Calculations on the (010) surface of Mn6Ga5Al (space group Cmmm) (17.1 Å film) with DFT (r2SCAN) yield an electronic density of states near the Fermi level (within about 0.2 eV) of 0.487 states/eV per atom and a largest single-site spin moment (m_max) of 3.929 μ_B.
With DFT (r2SCAN), we obtain for a substitutional tellurium impurity at the arsenic site (site 2 of 5) in Ga2In2BAs5 (space group Cm) (1 in 15) a substitutional energy of 1.01 eV.